{"formula": "BaScS2F", "sg": "P4/mmm", "xc": "r²SCAN", "electron density of states mass [m_e]": 0.62, "effective density of conduction states at 300 K [per cm³]": 1.2e+19, "distance to the next conduction band [eV]": 0.68, "hole mass [m_e]": 0.60, "hole density of states mass [m_e]": 0.75, "effective density of valence states at 300 K [per cm³]": 1.6e+19}
{"formula": "Na₃ScRh₂O₆", "sg": "C2/m", "xc": "r²SCAN", "electron density of states mass [m_e]": 3.0, "effective density of conduction states at 300 K [per cm³]": 1.3e+20, "distance to the next conduction band [eV]": 0.29, "hole mass [m_e]": 8.3, "hole density of states mass [m_e]": 12, "effective density of valence states at 300 K [per cm³]": 9.9e+20}
{"formula": "Ti₂Co₂Zn", "sg": "P4/mbm", "xc": "r²SCAN", "states at the Fermi level per eV per atom of its element (Ti 3d)": 1.07, "states at the Fermi level per eV per atom of its element (Co 3d)": 0.64, "states at the Fermi level per eV per atom of its element (Zn 3d)": 0.018}
{"formula": "Cu₃NiCr₈S₁₆", "sg": "R3m", "xc": "r²SCAN", "shear modulus [GPa]": 36.7, "Young's modulus [GPa]": 97.5, "Poisson ratio": 0.33, "density [g/cm³]": 4.12, "hydrostatic bulk modulus [GPa]": 94.0, "universal anisotropy index": 0.16}
{"formula": "SbSe₂", "sg": "C2/m", "xc": "r2SCAN+rVV10", "elastic constant (C11) [GPa]": 85.0, "elastic constant (C12) [GPa]": 29.8, "elastic constant (C13) [GPa]": 19.7, "elastic constant (C22) [GPa]": 74.0, "elastic constant (C23) [GPa]": 13.0, "elastic constant (C33) [GPa]": 26.4}
{"formula": "Ca₆MgZn", "sg": "I4/mmm", "xc": "r²SCAN", "interband ε2 (3 eV)": 3.7, "interband ε2 (5 eV)": 2.6}
{"formula": "Sc2VGaN", "sg": "P4/mmm", "xc": "r²SCAN", "colour CIELAB (L*)": 78, "colour CIELAB (a*)": -4, "colour CIELAB (b*)": 9, "colour CIELAB (C*)": 10}
{"formula": "Rb₆HgO₂", "sg": "P-31m", "xc": "r2SCAN+rVV10", "absorption of a small sphere in water (400 to 700 nm) [μm²/μm³]": 19, "absorption of a small sphere in water (700 to 1350 nm) [μm²/μm³]": 21}